Simulation summary

## CsTlO2 (R-3m, no. 166)
hybrid DFT (HSE06) results
calculated minimum vertical gap between the valence and conduction bands: 2.28 eV

## AlV2BO8 (C2)
DFT (r2SCAN) results
formation enthalpy: -2.64 eV/atom

## PbFeU6O16 (Imm2, no. 44)
r2SCAN+U+rVV10 results
remark: the magnetic order is undecided
maximum local moment m_max: 3.52 μ_B
saturation magnetization: 0.45 T
abs((N_↑ − N_↓)/(N_↑ + N_↓)) at EF: 100 %
E(lowest non-FM order) − E(FM): 0.0 meV per magnetic atom

## AgScP2Se6 (P-31c, no. 163)
HSEsol results
volume: 24.6 Å^3/atom

## CaThI6 (P-31c, no. 163)
r2SCAN+rVV10 results
calculated density: 4.96 g cm⁻³
energy relative to the most stable decomposition products: 44 meV per atom
E_coh per atom: 3.68 eV/atom

## Ti9Mo3Si4B2 (P-62m)
DFT (r2SCAN) results
magnetic moment: 0.00 Bohr magnetons per atom

## Ba2ZnN2 (I4/mmm, no. 139)
r2SCAN+rVV10 results
calculated density: 5.52 g cm⁻³
energy relative to the most stable decomposition products: -70 meV per atom
E_coh per atom: 3.81 eV/atom

## NaAg4F5 (I4/m, no. 87)
DFT (r2SCAN) results
formation enthalpy: -1.51 eV/atom

## La2PtSi2 (Cm, no. 8)
DFT (r2SCAN) results
volume: 23.8 Å^3/atom

## CoO(OH) (P21/c)
r2SCAN+U+rVV10 results
magnetic moment: 0.00 Bohr magnetons per atom

## Mg2Ni3O8 (P2/m, no. 10)
r2SCAN+U results
calculated density: 4.39 g cm⁻³

## LiFeSe2 (P3m1, no. 156)
DFT (r2SCAN) results
volume: 23.2 Å^3/atom

## KAl(CO3)(OH)2 (Cmcm, no. 63)
hybrid DFT (HSE06) results
calculated minimum vertical gap between the valence and conduction bands: 7.40 eV

## Th4AsP2 (I-42d)
DFT (r2SCAN) results
calculated density: 10.07 g cm⁻³
energy relative to the most stable decomposition products: 202 meV per atom
E_coh per atom: 6.02 eV/atom
density of states at the Fermi level: 0.94 per eV per atom

## Fe2Ni2N (P4/mmm)
DFT (r2SCAN) results
calculated density: 7.66 g cm⁻³
energy relative to the most stable decomposition products: 66 meV per atom
E_coh per atom: 4.75 eV/atom
density of states at the Fermi level: 0.58 per eV per atom

## K2AgCuF6 (P21/c, no. 14)
r2SCAN+rVV10 results
magnetic moment: 0.00 Bohr magnetons per atom